Simulation summary

We ran DFT (LDA) on tetragonal Rb<sub>2</sub>TeBrCl<sub>5</sub> (I4mm, no. 107) and found that its mean electron mass is 0.42 m_e.
We ran rSCAN on rhombohedral KGeI<sub>3</sub> (R3m, no. 160) and found that its mean electron mass is 0.41 m_e.
When monoclinic YScTa<sub>2</sub>O<sub>8</sub> (P2, no. 3) is calculated with DFT-PBE, the mean electron mass is 2.47 m_e.
When a sheet of rhombohedral NiTiCl<sub>6</sub> (R3, no. 146) (2 layers thick) is calculated with rev-vdW-DF2 (remark: doubtful), the mean electron mass is 5.33 m_e.
We ran DFT-PBEsol on orthorhombic AlRhTa<sub>2</sub>O<sub>8</sub> (Imm2, no. 44) (remark: doubtful) and found that its mean electron mass is 0.64 m_e.
When a sheet of ordered MoSe<sub>0.75</sub>S<sub>0.25</sub>Te is calculated with DFT-PBEsol, the mean electron mass is 2.35 m_e.
When rhombohedral ordered Ga<sub>0.8</sub>Al<sub>0.2</sub>P (R3m, no. 160) is calculated with DFT (LDA), the mean electron mass is 0.39 m_e.
When tetragonal LaScNb<sub>2</sub>O<sub>8</sub> (I-4, no. 82) is calculated with DFT-PBEsol (remark: doubtful), the mean electron mass is 4.34 m_e.